Relaxed structures from a DFT study of an adatom of Sn on free-standing monolayer phosphorene

They can include metastable forms and reference structures, such as a clean host or a free molecule. Learned potentials proposed many of the starting structures, and made any amorphous part.

A slab (P144Sn, charge +1, net moment 1 μB), relaxed in HSE06:
145
Lattice="19.7035 0 0 0 27.4992 0 0 0 18" pbc="T T F"
P 14.744 21.012 7.033
P 18.024 20.979 7.014
P 19.671 22.446 7.003
P 13.113 22.499 7.041
P 16.398 22.472 7.019
P 18.045 25.619 7.044
P 1.654 25.667 6.971
P 19.692 27.082 6.995
P 1.676 2.784 7.128
P 4.948 2.758 7.143
P 1.638 16.431 7.108
P 4.92 16.438 7.117
P 8.196 16.445 7.118
P 11.476 16.44 7.112
P 14.759 16.43 7.106
P 18.049 16.427 7.103
P 3.277 17.905 7.099
P 6.554 17.915 7.102
P 9.837 17.914 7.096
P 13.12 17.906 7.086
P 16.404 17.896 7.082
P 19.694 17.895 7.086
P 1.642 21.014 7.055
P 11.464 21.036 7.055
P 4.904 21.065 7.095
P 8.181 21.053 7.077
P 3.251 22.519 7.098
P 6.547 22.533 7.093
P 9.829 22.517 7.066
P 4.933 25.646 7.063
P 8.212 25.639 7.085
P 11.491 25.635 7.082
P 14.768 25.628 7.062
P 3.301 27.127 7.073
P 6.577 27.119 7.09
P 9.854 27.111 7.108
P 13.133 27.107 7.111
P 16.413 27.1 7.087
P 8.232 2.731 7.165
P 11.516 2.712 7.189
P 14.799 2.696 7.213
P 18.095 2.708 7.221
P 0.001 4.212 7.206
P 3.322 4.248 7.165
P 6.602 4.215 7.185
P 9.882 4.19 7.205
P 13.164 4.173 7.226
P 16.442 4.16 7.244
P 1.652 7.294 7.238
P 4.942 7.293 7.234
P 8.226 7.284 7.238
P 11.509 7.276 7.246
P 18.069 7.285 7.249
P 9.87 8.749 7.236
P 13.15 8.743 7.242
P 16.426 8.75 7.241
P 0.005 8.756 7.232
P 3.297 8.759 7.227
P 6.587 8.757 7.231
P 1.643 11.852 7.196
P 4.929 11.852 7.197
P 8.212 11.851 7.199
P 11.494 11.85 7.199
P 14.776 11.85 7.2
P 18.06 11.851 7.198
P -0.001 13.319 7.17
P 3.286 13.32 7.172
P 6.57 13.321 7.174
P 9.852 13.32 7.173
P 13.134 13.32 7.172
P 16.417 13.319 7.171
P 14.792 7.275 7.252
P 1.565 24.744 8.997
P 0.076 0.436 9.052
P 16.397 18.746 9.148
P 1.62 20.209 9.136
P 11.479 20.23 9.14
P 14.761 20.221 9.123
P 18.042 20.208 9.109
P 9.84 23.329 9.149
P 13.125 23.31 9.125
P 16.401 23.29 9.101
P 19.648 23.255 9.082
P 4.922 24.845 9.149
P 14.773 24.77 9.126
P 18.048 24.765 9.111
P 16.424 0.33 9.2
P 3.297 0.412 9.169
P 6.572 0.407 9.183
P 9.854 0.387 9.206
P 13.138 0.362 9.217
P 11.506 1.847 9.249
P 1.696 1.923 9.185
P 4.944 1.889 9.204
P 8.22 1.867 9.226
P 3.28 14.179 9.233
P 6.565 14.18 9.236
P 9.846 14.183 9.235
P 13.128 14.183 9.233
P 16.412 14.182 9.231
P 19.697 14.18 9.23
P 1.637 15.647 9.2
P 4.921 15.648 9.207
P 18.055 15.649 9.197
P 8.203 15.652 9.208
P 11.486 15.653 9.204
P 14.769 15.651 9.2
P 3.269 18.749 9.168
P 19.683 18.74 9.151
P 6.553 18.762 9.171
P 9.835 18.763 9.163
P 13.117 18.756 9.153
P 4.905 20.225 9.166
P 8.193 20.233 9.156
P 3.283 23.363 9.188
P 6.553 23.355 9.172
P 8.208 24.814 9.163
P 11.491 24.789 9.15
P 14.793 1.821 9.269
P 18.062 1.811 9.287
P 0.023 4.997 9.295
P 3.304 4.997 9.269
P 6.586 4.985 9.283
P 9.868 4.976 9.298
P 13.153 4.973 9.313
P 16.441 4.981 9.324
P 11.511 6.446 9.321
P 14.793 6.446 9.329
P 1.663 6.468 9.311
P 4.949 6.463 9.308
P 8.23 6.453 9.312
P 18.077 6.459 9.326
P 0.006 9.593 9.302
P 3.291 9.591 9.3
P 6.577 9.59 9.303
P 9.86 9.588 9.307
P 13.143 9.589 9.31
P 16.425 9.593 9.309
P 1.648 11.062 9.286
P 4.934 11.06 9.287
P 8.219 11.06 9.289
P 11.5 11.059 9.29
P 14.781 11.062 9.291
P 18.066 11.063 9.289
Sn 0.824 26.306 11.029

A slab (P144Sn), relaxed in HSE06:
145
Lattice="19.7035 0 0 0 27.4992 0 0 0 18" pbc="T T F"
P 14.729 2.804 7.03
P 1.707 20.917 7.048
P 3.333 22.406 7.028
P 18.055 25.645 7.004
P 0.007 27.063 7.007
P 8.164 2.71 7.108
P 11.454 2.754 7.062
P 17.977 2.787 7.074
P 6.507 4.163 7.144
P 9.792 4.199 7.106
P 19.672 4.194 7.135
P 13.066 4.262 7.063
P 16.356 4.291 7.051
P 11.459 7.315 7.148
P 14.743 7.32 7.145
P 3.318 17.888 7.141
P 6.602 17.893 7.144
P 4.995 20.949 7.06
P 8.27 21.011 7.103
P 11.554 21.046 7.14
P 18.093 21.012 7.129
P 0.084 22.42 7.071
P 6.608 22.456 7.06
P 9.898 22.499 7.105
P 1.64 25.589 7.107
P 4.925 25.598 7.063
P 8.212 25.616 7.071
P 11.503 25.629 7.083
P 14.789 25.646 7.086
P 3.274 27.063 7.087
P 6.56 27.079 7.084
P 9.851 27.092 7.071
P 13.138 27.111 7.063
P 16.423 27.119 7.109
P 1.573 2.685 7.177
P 4.876 2.679 7.156
P 3.227 4.138 7.179
P 1.62 7.296 7.176
P 4.896 7.29 7.177
P 8.178 7.3 7.164
P 18.039 7.31 7.158
P 3.262 8.763 7.187
P 6.535 8.763 7.185
P 9.814 8.778 7.174
P 13.1 8.789 7.163
P 16.396 8.78 7.164
P 19.688 8.771 7.177
P 1.642 11.869 7.192
P 4.927 11.868 7.193
P 8.209 11.869 7.192
P 11.492 11.87 7.191
P 14.776 11.871 7.19
P 18.06 11.87 7.19
P 0.001 13.337 7.19
P 3.286 13.336 7.189
P 6.57 13.337 7.191
P 9.852 13.338 7.192
P 13.135 13.339 7.193
P 16.42 13.338 7.192
P 1.666 16.427 7.161
P 4.962 16.418 7.16
P 8.247 16.43 7.17
P 11.527 16.444 7.181
P 14.8 16.444 7.183
P 18.077 16.436 7.173
P 0.023 17.897 7.154
P 9.884 17.907 7.16
P 13.166 17.917 7.173
P 16.442 17.911 7.171
P 14.834 21.07 7.174
P 13.185 22.529 7.152
P 16.489 22.523 7.171
P 18.182 24.79 9.049
P 9.854 0.421 9.145
P 19.582 0.417 9.053
P 13.146 0.474 9.122
P 11.48 1.909 9.131
P 14.765 1.96 9.092
P 17.98 1.971 9.142
P 0.081 23.235 9.139
P 3.299 23.248 9.092
P 6.584 23.299 9.129
P 4.918 24.735 9.121
P 8.21 24.787 9.144
P 3.262 0.328 9.183
P 6.557 0.372 9.174
P 16.401 0.438 9.197
P 1.605 1.794 9.248
P 4.893 1.822 9.218
P 8.186 1.862 9.174
P 3.241 4.978 9.249
P 6.532 4.975 9.226
P 9.818 4.988 9.197
P 13.095 5.002 9.168
P 16.37 5.006 9.162
P 19.656 4.994 9.217
P 4.89 6.443 9.246
P 8.172 6.449 9.229
P 1.604 6.454 9.245
P 11.452 6.467 9.213
P 14.732 6.477 9.209
P 18.018 6.468 9.224
P 1.657 15.634 9.249
P 4.944 15.632 9.249
P 0.044 18.739 9.22
P 3.33 18.731 9.205
P 6.61 18.741 9.209
P 9.89 18.758 9.225
P 13.172 18.765 9.241
P 16.457 18.753 9.241
P 1.691 20.202 9.159
P 4.967 20.206 9.165
P 8.244 20.22 9.193
P 11.529 20.233 9.221
P 14.821 20.23 9.244
P 18.109 20.213 9.212
P 9.877 23.346 9.171
P 13.169 23.385 9.215
P 16.456 23.412 9.243
P 1.661 24.766 9.193
P 11.506 24.835 9.173
P 14.801 24.878 9.181
P 3.271 9.578 9.267
P 6.552 9.576 9.266
P 9.834 9.577 9.259
P 13.117 9.576 9.252
P 16.404 9.574 9.251
P 19.691 9.576 9.259
P 1.63 11.047 9.269
P 4.914 11.047 9.271
P 8.194 11.047 9.269
P 11.478 11.047 9.266
P 14.763 11.044 9.264
P 18.048 11.044 9.265
P 0.014 14.165 9.264
P 3.298 14.165 9.263
P 6.584 14.162 9.266
P 9.867 14.162 9.268
P 13.148 14.161 9.27
P 16.432 14.162 9.268
P 8.227 15.632 9.256
P 11.509 15.633 9.263
P 14.791 15.631 9.264
P 18.074 15.632 9.256
Sn 18.873 26.353 10.996

A slab (P144Sn, net moment 2 μB), relaxed in HSE06:
145
Lattice="19.7035 0 0 0 27.4992 0 0 0 18" pbc="T T F"
P 1.645 7.278 7.045
P 4.93 7.281 7.044
P 8.21 7.283 7.041
P 11.491 7.281 7.044
P 14.775 7.278 7.046
P 0 8.745 7.024
P 3.287 8.749 7.023
P 13.134 8.749 7.023
P 16.42 8.745 7.025
P 6.57 8.754 7.023
P 9.851 8.754 7.024
P 1.643 11.86 6.985
P 4.927 11.861 6.987
P 8.21 11.862 6.989
P 11.493 11.861 6.988
P 14.777 11.86 6.986
P 18.062 11.859 6.985
P 0.001 13.329 6.975
P 3.285 13.33 6.977
P 6.568 13.332 6.978
P 9.852 13.332 6.978
P 13.135 13.33 6.977
P 16.419 13.329 6.975
P 1.648 16.446 6.97
P 4.931 16.448 6.974
P 11.489 16.448 6.974
P 14.772 16.445 6.97
P 18.062 16.444 6.966
P 8.21 16.452 6.977
P 0.003 17.913 6.979
P 3.289 17.918 6.984
P 6.569 17.922 6.986
P 9.851 17.922 6.986
P 13.131 17.917 6.984
P 16.417 17.912 6.979
P 1.665 21.008 7.001
P 4.932 21.047 7.027
P 11.487 21.047 7.026
P 14.753 21.006 7
P 18.061 21.008 7.002
P 8.209 21.053 7.029
P 0.012 22.468 7.029
P 16.407 22.467 7.027
P 18.062 25.655 7.034
P 1.654 2.726 7.109
P 4.919 2.713 7.094
P 8.21 2.701 7.096
P 11.501 2.712 7.095
P 14.768 2.724 7.111
P 18.062 2.706 7.142
P 0.001 4.181 7.093
P 3.298 4.207 7.067
P 6.569 4.17 7.081
P 9.852 4.17 7.082
P 13.124 4.204 7.069
P 16.419 4.18 7.093
P 18.062 7.275 7.052
P 3.281 22.507 7.054
P 6.568 22.523 7.057
P 9.851 22.523 7.056
P 13.138 22.507 7.053
P 1.63 25.628 7.137
P 4.915 25.627 7.108
P 8.21 25.627 7.102
P 11.505 25.627 7.108
P 14.79 25.628 7.135
P 3.271 27.098 7.13
P 6.563 27.094 7.109
P 9.857 27.094 7.11
P 13.149 27.098 7.13
P 16.424 27.095 7.19
P 19.699 27.095 7.187
P 0 14.157 9.049
P 16.419 14.157 9.049
P 1.643 15.624 9.046
P 14.777 15.624 9.046
P 18.062 15.624 9.043
P 18.062 24.677 9.028
P 3.289 5.023 9.143
P 6.569 5.018 9.148
P 9.852 5.018 9.148
P 13.132 5.022 9.144
P 1.646 6.49 9.134
P 4.931 6.492 9.133
P 8.21 6.486 9.129
P 11.49 6.492 9.133
P 14.775 6.49 9.135
P 18.062 6.491 9.144
P 0.001 9.593 9.09
P 3.285 9.594 9.09
P 6.57 9.596 9.091
P 9.851 9.596 9.091
P 13.135 9.594 9.09
P 16.419 9.593 9.09
P 1.643 11.061 9.072
P 4.927 11.063 9.074
P 8.21 11.067 9.075
P 11.494 11.063 9.074
P 14.778 11.061 9.072
P 18.062 11.061 9.071
P 3.285 14.156 9.051
P 6.569 14.156 9.054
P 9.851 14.156 9.054
P 13.135 14.157 9.052
P 4.927 15.624 9.05
P 8.21 15.625 9.052
P 11.492 15.624 9.05
P 0.002 18.711 9.064
P 3.29 18.716 9.07
P 6.569 18.724 9.071
P 9.85 18.724 9.071
P 13.129 18.715 9.07
P 16.418 18.71 9.063
P 1.644 20.179 9.073
P 4.926 20.191 9.09
P 8.21 20.194 9.091
P 11.493 20.191 9.089
P 14.776 20.179 9.072
P 18.061 20.177 9.071
P 0.027 23.232 9.13
P 16.392 23.232 9.129
P 3.28 23.292 9.15
P 6.567 23.311 9.148
P 9.853 23.311 9.147
P 13.139 23.292 9.149
P 3.268 0.437 9.2
P 6.56 0.427 9.182
P 9.86 0.426 9.183
P 13.152 0.436 9.2
P 1.649 1.93 9.192
P 4.917 1.898 9.178
P 8.21 1.89 9.177
P 11.503 1.897 9.179
P 14.773 1.927 9.194
P 18.062 1.954 9.24
P 0.003 5.021 9.158
P 16.418 5.021 9.159
P 1.624 24.76 9.193
P 4.915 24.773 9.172
P 8.21 24.783 9.17
P 11.504 24.773 9.171
P 14.794 24.759 9.19
P 16.463 0.418 9.27
P 19.662 0.421 9.266
Sn 18.09 26.266 11.034

A slab (P144Sn, charge -1, net moment 1 μB), relaxed in r2SCAN+rVV10:
145
Lattice="19.7268 0 0 0 27.5215 0 0 0 18" pbc="T T F"
P 1.706 20.95 6.992
P 4.996 20.98 7.004
P 8.274 21.041 7.046
P 3.333 22.44 7.005
P 0.079 22.451 7.034
P 6.611 22.488 7.03
P 18.077 25.676 7.028
P 0.005 27.095 7.048
P 11.472 2.744 7.123
P 14.75 2.791 7.099
P 18.005 2.781 7.129
P 13.087 4.25 7.116
P 16.377 4.279 7.105
P 1.643 11.859 7.14
P 4.93 11.858 7.144
P 8.218 11.86 7.144
P 11.507 11.861 7.142
P 14.795 11.861 7.138
P 18.082 11.86 7.137
P 0.001 13.327 7.118
P 3.288 13.327 7.12
P 6.575 13.327 7.123
P 9.864 13.328 7.124
P 13.153 13.33 7.123
P 16.44 13.329 7.119
P 1.665 16.435 7.069
P 4.964 16.426 7.07
P 8.254 16.438 7.08
P 18.098 16.445 7.079
P 11.541 16.454 7.09
P 14.817 16.451 7.09
P 0.022 17.907 7.063
P 3.319 17.897 7.052
P 6.606 17.902 7.057
P 9.894 17.916 7.072
P 13.182 17.928 7.083
P 16.459 17.919 7.078
P 18.113 21.036 7.064
P 11.565 21.074 7.079
P 14.846 21.086 7.107
P 9.907 22.527 7.071
P 16.501 22.538 7.118
P 13.202 22.554 7.111
P 1.639 25.62 7.126
P 4.925 25.63 7.084
P 8.219 25.648 7.088
P 11.519 25.658 7.101
P 14.809 25.672 7.108
P 3.273 27.095 7.128
P 6.564 27.109 7.121
P 9.864 27.12 7.108
P 13.157 27.138 7.104
P 16.443 27.147 7.147
P 1.582 2.693 7.212
P 4.881 2.677 7.204
P 8.176 2.705 7.164
P 3.237 4.144 7.221
P 6.517 4.156 7.192
P 9.809 4.189 7.158
P 19.696 4.193 7.178
P 1.624 7.284 7.191
P 4.901 7.276 7.196
P 8.189 7.287 7.183
P 11.477 7.301 7.167
P 14.764 7.305 7.162
P 18.062 7.295 7.175
P 6.542 8.748 7.182
P 3.266 8.75 7.184
P 9.828 8.763 7.171
P 13.119 8.775 7.16
P 16.418 8.765 7.159
P 19.712 8.756 7.171
P 19.611 0.425 9.12
P 3.327 18.731 9.139
P 6.614 18.74 9.143
P 1.686 20.2 9.111
P 4.968 20.203 9.114
P 8.25 20.218 9.14
P 0.075 23.22 9.14
P 3.299 23.251 9.1
P 6.587 23.299 9.129
P 4.92 24.736 9.146
P 18.198 24.768 9.076
P 3.261 0.324 9.248
P 6.562 0.364 9.234
P 9.865 0.406 9.207
P 13.163 0.456 9.19
P 8.196 1.851 9.243
P 11.496 1.893 9.206
P 14.784 1.943 9.179
P 18.007 1.973 9.22
P 13.115 5.013 9.231
P 16.397 5.016 9.229
P 1.63 11.066 9.249
P 8.204 11.067 9.248
P 11.492 11.067 9.246
P 14.784 11.063 9.243
P 18.071 11.064 9.245
P 0.011 14.178 9.204
P 3.298 14.179 9.203
P 6.591 14.175 9.205
P 9.879 14.175 9.206
P 13.164 14.176 9.209
P 16.453 14.176 9.207
P 1.656 15.647 9.179
P 4.948 15.644 9.179
P 8.236 15.644 9.184
P 11.523 15.645 9.191
P 14.81 15.644 9.193
P 18.096 15.645 9.186
P 0.038 18.737 9.155
P 9.899 18.759 9.157
P 13.186 18.763 9.174
P 16.476 18.752 9.173
P 11.542 20.23 9.166
P 14.837 20.226 9.189
P 18.127 20.213 9.159
P 9.887 23.341 9.167
P 13.185 23.373 9.207
P 16.473 23.393 9.235
P 1.651 24.761 9.22
P 8.218 24.785 9.165
P 11.521 24.827 9.193
P 14.822 24.866 9.207
P 16.432 0.43 9.263
P 1.61 1.797 9.311
P 4.897 1.818 9.284
P 3.246 4.99 9.309
P 6.541 4.986 9.284
P 9.833 4.998 9.257
P 19.682 5.003 9.279
P 1.606 6.465 9.292
P 4.897 6.455 9.293
P 8.184 6.459 9.275
P 11.469 6.478 9.259
P 14.755 6.487 9.256
P 18.045 6.481 9.272
P 3.273 9.598 9.27
P 6.56 9.596 9.268
P 9.847 9.597 9.259
P 13.135 9.598 9.253
P 16.427 9.594 9.254
P 19.714 9.596 9.263
P 4.919 11.066 9.251
Sn 18.904 26.33 11.008

A slab (P144Sn, charge -1, net moment 1 μB), relaxed in r2SCAN+rVV10:
145
Lattice="19.7268 0 0 0 27.5215 0 0 0 18" pbc="T T F"
P 14.751 2.768 7.034
P 13.089 4.228 7.016
P 16.379 4.256 7.004
P 1.624 7.279 7.027
P 4.902 7.271 7.032
P 8.19 7.282 7.02
P 11.478 7.296 7.005
P 14.765 7.3 7.001
P 18.062 7.29 7.012
P 3.267 8.747 7.006
P 6.543 8.744 7.005
P 9.83 8.76 6.995
P 13.12 8.771 6.985
P 16.419 8.762 6.985
P 19.713 8.752 6.995
P 1.643 11.882 6.979
P 4.93 11.881 6.982
P 8.219 11.883 6.981
P 11.508 11.884 6.981
P 14.796 11.884 6.978
P 18.082 11.884 6.977
P 0.001 13.352 6.982
P 3.288 13.352 6.983
P 6.576 13.352 6.986
P 9.865 13.353 6.987
P 13.154 13.355 6.988
P 16.44 13.354 6.985
P 1.665 16.47 7.011
P 4.964 16.461 7.011
P 8.254 16.472 7.021
P 11.541 16.487 7.033
P 14.817 16.485 7.034
P 18.098 16.48 7.023
P 0.021 17.941 7.045
P 3.318 17.931 7.033
P 6.606 17.936 7.037
P 1.705 20.968 7.036
P 4.995 20.996 7.047
P 1.583 2.673 7.147
P 4.882 2.657 7.141
P 8.178 2.684 7.1
P 11.473 2.722 7.059
P 18.006 2.758 7.064
P 3.238 4.124 7.119
P 6.519 4.136 7.091
P 9.811 4.168 7.057
P 19.697 4.172 7.076
P 9.894 17.949 7.052
P 13.182 17.961 7.065
P 16.459 17.953 7.061
P 8.273 21.056 7.088
P 11.565 21.088 7.123
P 18.113 21.053 7.109
P 0.078 22.466 7.091
P 3.332 22.455 7.061
P 6.61 22.501 7.085
P 9.906 22.539 7.126
P 4.926 25.617 7.123
P 8.219 25.636 7.127
P 11.519 25.646 7.14
P 14.809 25.66 7.146
P 18.077 25.662 7.062
P 0.006 27.079 7.056
P 3.274 27.081 7.14
P 6.565 27.096 7.134
P 9.864 27.106 7.122
P 13.158 27.124 7.117
P 14.846 21.1 7.152
P 13.201 22.566 7.167
P 16.501 22.551 7.174
P 1.64 25.608 7.165
P 16.443 27.134 7.159
P 19.612 0.451 9.11
P 14.786 1.972 9.136
P 9.834 5.025 9.137
P 13.116 5.039 9.111
P 16.398 5.041 9.109
P 1.607 6.49 9.141
P 4.898 6.481 9.142
P 8.185 6.485 9.124
P 11.47 6.503 9.11
P 14.757 6.511 9.106
P 18.046 6.505 9.122
P 3.274 9.598 9.091
P 6.561 9.597 9.088
P 9.847 9.597 9.081
P 13.136 9.598 9.076
P 16.428 9.595 9.077
P 19.715 9.596 9.085
P 1.631 11.065 9.078
P 4.919 11.065 9.079
P 8.205 11.066 9.076
P 11.493 11.066 9.075
P 14.785 11.062 9.074
P 18.072 11.062 9.075
P 0.012 14.158 9.087
P 3.299 14.159 9.085
P 6.591 14.155 9.086
P 9.879 14.155 9.088
P 13.164 14.156 9.092
P 16.453 14.156 9.091
P 1.656 15.626 9.099
P 4.948 15.623 9.097
P 8.236 15.623 9.103
P 11.523 15.624 9.111
P 14.81 15.623 9.114
P 18.096 15.625 9.107
P 3.327 18.716 9.14
P 6.614 18.724 9.143
P 1.686 20.187 9.143
P 4.968 20.189 9.143
P 18.199 24.783 9.123
P 3.262 0.356 9.243
P 6.562 0.396 9.229
P 9.865 0.438 9.202
P 13.163 0.486 9.184
P 4.898 1.851 9.242
P 8.197 1.883 9.202
P 11.496 1.925 9.164
P 18.008 2.002 9.175
P 3.247 5.017 9.186
P 6.542 5.013 9.162
P 19.684 5.029 9.157
P 0.038 18.722 9.157
P 9.899 18.743 9.158
P 13.186 18.747 9.176
P 16.476 18.737 9.176
P 8.25 20.204 9.169
P 11.542 20.215 9.196
P 14.837 20.211 9.221
P 18.127 20.199 9.192
P 0.076 23.232 9.199
P 3.298 23.262 9.158
P 6.587 23.31 9.186
P 9.887 23.352 9.223
P 4.92 24.748 9.196
P 8.218 24.797 9.213
P 11.521 24.839 9.241
P 16.434 0.46 9.257
P 1.61 1.829 9.269
P 13.186 23.384 9.264
P 16.474 23.406 9.292
P 1.65 24.776 9.27
P 14.821 24.879 9.254
Sn 18.907 26.385 11.023

A slab (P144Sn, charge -1, net moment 1 μB), relaxed in r2SCAN+rVV10:
145
Lattice="19.7268 0 0 0 27.5215 0 0 0 18" pbc="T T F"
P 1.702 20.936 7.026
P 4.992 20.967 7.039
P 0.075 22.435 7.048
P 3.328 22.427 7.02
P 6.607 22.475 7.045
P 18.073 25.669 7.01
P 0.002 27.088 7.021
P 8.172 2.714 7.142
P 11.467 2.754 7.104
P 14.744 2.802 7.079
P 17.998 2.792 7.105
P 9.805 4.199 7.149
P 13.081 4.261 7.109
P 16.371 4.292 7.095
P 1.661 16.428 7.147
P 4.96 16.42 7.148
P 0.017 17.899 7.131
P 3.314 17.89 7.12
P 6.602 17.895 7.125
P 9.89 17.908 7.141
P 16.454 17.911 7.148
P 8.27 21.028 7.08
P 18.109 21.022 7.097
P 11.562 21.061 7.114
P 14.842 21.073 7.141
P 9.903 22.514 7.087
P 13.197 22.542 7.127
P 16.498 22.525 7.132
P 1.635 25.613 7.107
P 4.922 25.624 7.065
P 8.216 25.643 7.071
P 11.515 25.653 7.085
P 14.805 25.667 7.091
P 3.269 27.09 7.099
P 6.561 27.105 7.095
P 9.86 27.116 7.084
P 13.154 27.134 7.081
P 16.439 27.142 7.121
P 1.575 2.702 7.186
P 4.877 2.686 7.18
P 3.231 4.153 7.207
P 6.513 4.165 7.18
P 19.691 4.204 7.164
P 1.618 7.299 7.214
P 4.896 7.29 7.219
P 8.184 7.301 7.209
P 11.471 7.315 7.195
P 14.758 7.32 7.19
P 18.056 7.31 7.199
P 3.261 8.765 7.225
P 6.537 8.762 7.225
P 9.823 8.777 7.216
P 13.113 8.789 7.205
P 16.412 8.78 7.204
P 19.707 8.77 7.214
P 1.638 11.866 7.215
P 4.925 11.865 7.219
P 8.213 11.867 7.22
P 11.502 11.868 7.22
P 14.79 11.868 7.216
P 18.077 11.868 7.213
P 3.283 13.333 7.202
P 6.57 13.333 7.206
P 9.86 13.335 7.209
P 13.148 13.336 7.209
P 16.434 13.335 7.204
P 19.722 13.334 7.201
P 8.25 16.432 7.16
P 11.536 16.447 7.171
P 14.812 16.444 7.172
P 18.093 16.438 7.159
P 13.177 17.92 7.153
P 19.607 0.427 9.09
P 0.072 23.231 9.144
P 3.296 23.262 9.105
P 6.584 23.312 9.134
P 4.917 24.748 9.135
P 18.194 24.777 9.065
P 3.257 0.325 9.218
P 6.557 0.364 9.206
P 9.86 0.407 9.181
P 16.428 0.431 9.235
P 13.159 0.457 9.165
P 8.191 1.85 9.218
P 11.492 1.893 9.183
P 14.78 1.944 9.154
P 18.003 1.973 9.19
P 13.109 5.002 9.231
P 16.392 5.005 9.227
P 3.323 18.744 9.199
P 0.034 18.75 9.215
P 6.61 18.753 9.203
P 9.895 18.772 9.219
P 13.182 18.776 9.236
P 16.472 18.766 9.234
P 1.682 20.213 9.154
P 4.964 20.216 9.157
P 8.246 20.232 9.184
P 11.538 20.244 9.211
P 14.833 20.24 9.234
P 18.123 20.226 9.203
P 9.883 23.354 9.173
P 13.181 23.386 9.214
P 16.469 23.405 9.239
P 1.648 24.771 9.208
P 8.214 24.797 9.155
P 11.517 24.839 9.183
P 14.818 24.878 9.197
P 1.606 1.797 9.282
P 4.893 1.817 9.256
P 3.24 4.977 9.303
P 6.535 4.973 9.281
P 9.827 4.987 9.257
P 19.678 4.992 9.273
P 4.891 6.442 9.306
P 8.178 6.447 9.29
P 1.602 6.453 9.304
P 11.463 6.467 9.276
P 14.75 6.476 9.273
P 18.04 6.469 9.287
P 3.268 9.586 9.322
P 6.555 9.585 9.321
P 9.841 9.586 9.314
P 13.13 9.586 9.308
P 16.422 9.583 9.308
P 19.709 9.584 9.315
P 1.625 11.055 9.317
P 4.913 11.056 9.319
P 8.199 11.057 9.318
P 11.487 11.057 9.317
P 14.779 11.053 9.314
P 18.066 11.053 9.314
P 0.007 14.181 9.289
P 3.294 14.181 9.287
P 6.585 14.178 9.29
P 9.873 14.178 9.293
P 13.159 14.179 9.296
P 16.448 14.178 9.293
P 4.943 15.647 9.261
P 8.231 15.648 9.268
P 11.518 15.649 9.276
P 14.805 15.647 9.278
P 18.091 15.649 9.27
P 1.651 15.65 9.261
Sn 18.895 26.35 10.99

A slab (P144Sn, charge -2), relaxed in r2SCAN+rVV10:
145
Lattice="19.7268 0 0 0 27.5215 0 0 0 18" pbc="T T F"
P 18.081 11.866 7.048
P -0.001 13.333 7.036
P 3.285 13.333 7.04
P 6.572 13.332 7.044
P 9.864 13.333 7.044
P 13.153 13.335 7.044
P 16.439 13.334 7.038
P 1.662 16.447 7.018
P 4.96 16.438 7.021
P 8.251 16.449 7.031
P 11.54 16.465 7.04
P 14.816 16.461 7.039
P 18.097 16.456 7.027
P 0.019 17.918 7.026
P 3.315 17.908 7.018
P 6.602 17.913 7.024
P 9.892 17.925 7.038
P 13.182 17.938 7.048
P 16.458 17.928 7.04
P 1.702 20.959 6.99
P 4.992 20.989 7.003
P 8.27 21.048 7.044
P 3.329 22.447 7.014
P 0.074 22.456 7.036
P 6.607 22.494 7.038
P 18.078 25.669 7.045
P 8.176 2.696 7.13
P 11.474 2.733 7.09
P 14.752 2.78 7.069
P 18.006 2.769 7.095
P 6.516 4.145 7.14
P 9.811 4.177 7.108
P 13.089 4.238 7.068
P 19.696 4.183 7.126
P 16.38 4.266 7.059
P 1.622 7.28 7.107
P 4.898 7.271 7.114
P 8.188 7.283 7.103
P 11.478 7.296 7.089
P 14.766 7.3 7.084
P 18.061 7.29 7.093
P 3.264 8.746 7.095
P 6.539 8.742 7.094
P 9.828 8.758 7.083
P 13.121 8.769 7.074
P 16.419 8.76 7.072
P 19.711 8.75 7.082
P 1.641 11.864 7.05
P 4.927 11.864 7.056
P 8.216 11.866 7.056
P 11.508 11.867 7.055
P 14.795 11.866 7.051
P 18.111 21.04 7.055
P 11.564 21.08 7.074
P 14.844 21.085 7.099
P 9.905 22.53 7.077
P 16.497 22.537 7.11
P 13.203 22.557 7.113
P 1.637 25.615 7.138
P 4.921 25.625 7.093
P 8.217 25.643 7.096
P 11.52 25.652 7.108
P 14.812 25.665 7.117
P 0.004 27.088 7.059
P 3.27 27.089 7.13
P 6.561 27.103 7.12
P 9.864 27.111 7.107
P 13.16 27.13 7.104
P 1.584 2.688 7.168
P 4.878 2.668 7.168
P 3.236 4.139 7.168
P 16.444 27.139 7.15
P 19.61 0.443 9.131
P 0.009 14.168 9.138
P 3.294 14.17 9.137
P 6.588 14.166 9.139
P 9.877 14.166 9.138
P 13.164 14.167 9.142
P 16.452 14.167 9.141
P 1.652 15.636 9.127
P 4.944 15.632 9.126
P 8.234 15.634 9.13
P 11.522 15.634 9.137
P 14.81 15.633 9.141
P 18.095 15.635 9.135
P 0.034 18.726 9.136
P 3.322 18.722 9.121
P 6.611 18.73 9.124
P 9.898 18.749 9.138
P 1.681 20.191 9.11
P 4.965 20.192 9.11
P 8.248 20.207 9.135
P 3.297 23.25 9.119
P 6.586 23.299 9.145
P 18.197 24.757 9.102
P 3.258 0.339 9.249
P 6.559 0.377 9.231
P 9.864 0.417 9.202
P 13.164 0.466 9.188
P 8.196 1.861 9.224
P 11.496 1.903 9.188
P 14.785 1.953 9.164
P 18.008 1.987 9.207
P 6.539 4.997 9.228
P 9.833 5.009 9.203
P 13.115 5.025 9.178
P 16.399 5.026 9.181
P 19.682 5.014 9.228
P 1.604 6.476 9.225
P 4.895 6.466 9.225
P 8.183 6.469 9.206
P 11.469 6.489 9.192
P 14.757 6.496 9.191
P 18.046 6.492 9.207
P 3.27 9.598 9.187
P 6.559 9.597 9.182
P 9.846 9.597 9.173
P 13.136 9.599 9.169
P 16.428 9.595 9.172
P 19.712 9.596 9.18
P 1.627 11.065 9.166
P 4.916 11.064 9.167
P 8.203 11.066 9.163
P 11.492 11.066 9.162
P 14.786 11.062 9.161
P 18.071 11.064 9.162
P 16.476 18.742 9.153
P 13.185 18.751 9.154
P 11.542 20.219 9.158
P 14.837 20.213 9.183
P 18.125 20.202 9.155
P 0.072 23.213 9.157
P 9.886 23.34 9.181
P 13.186 23.368 9.218
P 16.474 23.386 9.245
P 4.918 24.736 9.163
P 1.646 24.754 9.239
P 8.218 24.784 9.179
P 11.523 24.823 9.206
P 14.824 24.859 9.223
P 16.434 0.444 9.267
P 1.608 1.812 9.293
P 4.895 1.832 9.264
P 3.244 5.003 9.255
Sn 18.9 26.346 11.01
